Simulation summary

Task: estimate the r2SCAN+rVV10 result for K2MnV2O7 in P-421m.
Answer: formation energy per atom -2.49 eV/atom

Task: estimate the perturbation theory (r2SCAN+U) result for LiCuCl4 in P21/c.
Answer: clamped-ion permittivity ε_∞ used for AMSET transport calculations 6.1